DFT results

RbNaLi2O2 (space group Pmn21)
functional: PBE0@PBE
computed band gap: 3.83 eV

CdZn2O3 (space group P6_3mc), +2.4% uniaxial strain along [0001], other dimensions held
functional: HSE06@PBE
computed band gap: 1.58 eV